Computed values

isolated Pd adatom on a 1T-SnS₂ monolayer / r2SCAN+rVV10 / closest S separation at the energetically most favourable adsorption site: 2.33 Å / Δz from the clean surface's topmost atom, at the most stable binding site: 0.22 Å / Bader charge q in the most favorable site: 0.08 e / absolute value of the Hirshfeld-projected spin moment on the adatom, most stable site: 0.00 Bohr magnetons
lone lead adatom on monolayer WS₂ / r2SCAN+rVV10 / d_min(adatom–S) at the saddle point of the lowest-energy hopping path: 3.08 Å / adatom height at the transition state of the easiest hop, relative to the clean surface's outermost atom: 2.64 Å / Bader charge in the transition state (TS) of the easiest hop: 0.27 e / absolute Hirshfeld spin moment of the adatom at the saddle point of the easiest hop: 1.45 Bohr magnetons